MnNi4Be2Ga (P4/mmm) / r2SCAN / net magnetization 0.6 μB/atom
ZnGaTe2I (C2221) / r2SCAN+rVV10 / net magnetization 0.0 μB/atom
ordered Ga0.5Al1.5O3 (R3) / r2SCAN / net magnetization 0.0 μB/atom
MnFe2IrO6 (C2/m) / r2SCAN+U / net magnetization 0.0 μB/atom